crystal; space group; functional; V/N [Å³ per atom]
Y2Si; P-31m; r2SCAN; 26.0
NiGe4; P-3m1; r2SCAN; 19.4
MoTe; C2/m; r2SCAN+rVV10; 26.4
Y6CrGe; C2/m; r2SCAN; 28.8
NdMnAsTe; Pmmn; r2SCAN+rVV10; 26.4
Bi2SnTe5; P1; r2SCAN+rVV10; 34.8
ZrWTe4; P-1; r2SCAN+rVV10; 29.9
CaSn3Ta2O12; C2/c; r2SCAN+rVV10; 12.2
BaNiAlSi2; R3m; r2SCAN; 20.4
In2HfO5; P-1; r2SCAN; 12.7
BiAtO2; R-3m; r2SCAN; 21.3
La2Ni2Te5; Pbam; r2SCAN+rVV10; 26.5